Simulation summary

[rev-vdW-DF2] α-cristobalite SiO2(101) with 4.9 single silanols per nm², band of the antisymmetric Mo-Cl stretch of Cl bonded to Mo (the lower in wavenumber of 2 such; one mode per cell) at the reacting site before the step O-MoCl4* + NH3 → O-MoCl3(NH2)* + HCl (earlier: MoCl5 binds at O-H and loses Cl as HCl), 1.6 nm² cell (remark: such values missed their lab check in r2SCAN+rVV10; less sure, as it couples to atoms that were held): wave number (harmonic) = 372 cm^-1
[rev-vdW-DF2] (110)-oriented silicon with hydrogen surface termination outside the reaction site, band of the bend of SiH bonded to three Si (6 modes per cell) at the reacting site before the step SiHCl3(g) → SiCl3* + H* (at two bonded surface atoms (bare Si and bare Si)), 1.3 nm² cell: harmonic freq. (intensity-weighted avg.) = 601 cm^-1
[PBEsol at r2SCAN's lattice] beta-Si₃N₄, pair made of an interstitial H atom and Ge at the Si position, charge -1, Cs symmetry, local vibrational mode: the highest of 2, mainly a stretch of N-H: wave number within the harmonic approximation = 3373 cm^-1
[PBEsol] hydroxylated m-HfO₂(-111) with 2.3 terminal and 2.3 bridging OH groups per nm², band of the symmetric N-C stretch of CH3 bonded to N (mixed with the rock of CH3 bonded to N; one mode per cell) at the reacting site after the step O-H* + SiMe2(NMe2)2 → O-SiMe2(NMe2)* + HNMe2, 1.3 nm² cell (remark: such values missed their lab check in r2SCAN+rVV10; the product may have lower forms): wave number (harmonic) = 908 cm^-1